First-principles data

Calculations on the monoclinic Ni$_{2}$Co$_{3}$Fe$_{2}$ (100) surface (C2/m) (slab thickness = 7.7 Å) with MACE-MPA-0 (machine-learned potential) yield a specific surface energy of 2.6 J/m2.
Calculations on the tetragonal CuMo (110) surface (P4/mmm) (slab thickness = 7.2 Å) with DFT (PBEsol) yield a specific surface energy of 2.4 J/m2.
With hybrid DFT (HSE06), we obtain for the monoclinic Nb$_{5}$HfC$_{4}$ (100) surface (C2/m) (slab thickness = 13.2 Å) (remark: doubtful: it includes the strain energy of another functional's geometry) a specific surface energy of 2.4 J/m2.
With optB88-vdW, we obtain for the orthorhombic Ca$_{2}$SrTe$_{3}$ (010) surface (Immm) (slab thickness = 16.1 Å) (remark: doubtful: it includes the strain energy of another functional's geometry) a specific surface energy of 0.4 J/m2.
With GAM, we obtain for the tetragonal Al$_{2}$CO (110) surface (I-42d) (slab thickness = 4.7 Å) a specific surface energy of 1.7 J/m2.
With hybrid DFT (HSE06), we obtain for the (0001) surface of Pd2Ag7 (P-31m) (20.8 Å film) (remark: doubtful: it includes the strain energy of another functional's geometry) a specific surface energy of 0.8 J/m2.
With hybrid DFT (HSE06), we obtain for the monoclinic CrSc$_{2}$C$_{2}$ (001) surface (C2/m) (slab thickness = 16.5 Å) (remark: doubtful: it includes the strain energy of another functional's geometry) a specific surface energy of 2.1 J/m2.
Calculations on the bct Sn (001) surface (I4/mmm) (slab thickness = 16.9 Å) with WC (remark: doubtful: it includes the strain energy of another functional's geometry) yield a specific surface energy of 0.5 J/m2. When Sn (I41/amd) is measured, the mean surface energy is 0.685 J/m² (in Sn vapour, wire stretching).
Calculations on the tetragonal CoTa$_{4}$Si (101) surface (P4/mcc) (slab thickness = 5.8 Å) with SevenNet-l3i5 (machine-learned potential) yield a specific surface energy of 2.2 J/m2.
Calculations on the trigonal ZrHfCTe (11-20) surface (P-3m1) (slab thickness = 7.0 Å) with DFT (r2SCAN) yield a specific surface energy of 1.7 J/m2.
With SCAN+rVV10, we obtain for the (010) surface of BaAgBiSe3 (P21/m) (8.5 Å film) (remark: doubtful: it includes the strain energy of another functional's geometry) a specific surface energy of 0.6 J/m2.
With rMS-RPBEl, we obtain for the cubic AlPtTa (110) surface (F-43m) (slab thickness = 6.4 Å) (remark: doubtful: it includes the strain energy of another functional's geometry) a specific surface energy of 2.5 J/m2.
Calculations on the orthorhombic In$_{3}$PAs$_{2}$ (100) surface (Imm2) (slab thickness = 6.4 Å) with WC (remark: doubtful: it includes the strain energy of another functional's geometry) yield a specific surface energy of 0.6 J/m2.
Calculations on the rhombohedral CuSiAsS (11-20) surface (R3m) (slab thickness = 7.5 Å) with r2SCAN+SOC (remark: doubtful: it includes the strain energy of another functional's geometry) yield a specific surface energy of 0.6 J/m2.
Calculations on the orthorhombic SnO$_{2}$ (001) surface (Pnma) (slab thickness = 5.6 Å) with PBEsol+D3 (remark: doubtful: it includes the strain energy of another functional's geometry) yield a specific surface energy of 1.0 J/m2.
Calculations on the FeGeO$_{3}$ clinopyroxene (001) surface (slab thickness = 5.0 Å) with r2SCAN+rVV10 (remark: doubtful: it includes the strain energy of another functional's geometry) yield a specific surface energy of 1.1 J/m2.